Computed values

La6As2Se3S [C2/m] was studied in r²SCAN+rVV10, where its La 5d contribution to N(E$_{F}$) in states per eV per La atom equals 0.60, its La 4f contribution to N(E$_{F}$) in states per eV per La atom equals 0.12, its As 4s contribution to N(E$_{F}$) in states per eV per As atom equals 0.002, its As 4p contribution to N(E$_{F}$) in states per eV per As atom equals 0.063, its Se 4p contribution to N(E$_{F}$) in states per eV per Se atom equals 0.058 and its S 3p contribution to N(E$_{F}$) in states per eV per S atom equals 0.044. Ra2GdSbO6 [Fm-3m] was studied in DFT-r2SCAN, where its E$_{form}$ equals -2.84 eV atom⁻¹. Ag$_{5}$In$_{2}$Sn [I4/mmm] was studied in DFT-r2SCAN, where its E$_{form}$ equals 0.05 eV atom⁻¹. Tl3Bi3UTe8 [R-3m, No. 166] was studied in r²SCAN+rVV10, where its nearest-neighbour bond length d(U–Te) equals 3.10 Å, its nearest-neighbour bond length d(Bi–Te) equals 3.14 Å and its nearest-neighbour bond length d(Tl–Te) equals 3.37 Å. La$_{2}$Sc$_{3}$Ge$_{4}$ [P2$_{1}$/c] was studied in DFT-r2SCAN, where its 4s-projected electron count per Ge site in the occupied bands equals 1.4, its DOS-weighted average of E − E$_{F}$ over occupied Ge 4s states equals -8.25 eV, its 4p-projected electron count per Ge site in the occupied bands equals 3.1 and its DOS-weighted average of E − E$_{F}$ over occupied Ge 4p states equals -2.14 eV. ordered Hf$_{0.5}$Zr$_{0.5}$Ag [P4mm] was studied in DFT-r2SCAN, where its shear modulus equals 52.8 GPa, its Young's modulus (Y) equals 138 GPa, its Poisson's ratio σ equals 0.31, its density equals 10.3 g/cm³, its bulk modulus B equals 121 GPa and its universal elastic anisotropy index equals 1.0. Within DFT-r2SCAN, TiMnNiAl [F-43m] is found to have a 3p-projected electron count per Al site in the occupied bands of 2.6 and a DOS-weighted average of E − E$_{F}$ over occupied Al 3p states of -3.19 eV. Within r²SCAN + SOC, NbVCrFe [F-43m] is found to have an orbital contribution to the Nb magnetic moment with spins oriented along the a axis of -0.014 μB, an orbital contribution to the V magnetic moment with spins oriented along the a axis of -0.032 μB, an orbital contribution to the Cr magnetic moment with spins oriented along the a axis of -0.008 μB and an orbital contribution to the Fe magnetic moment with spins oriented along the a axis of 0.037 μB.